Calculations on a film, in (110) orientation, of Nb2IrPd (thickness ≈ 8 Å, V substituted for the outermost Nb) with GGA-PBEsol yield an average nearest-neighbour interatomic distance of 2.588 Å, a z_max − z_min of the atomic positions of 5.827 Å and a nearest-neighbour separation between a substitutional atom and the host film of 2.466 Å.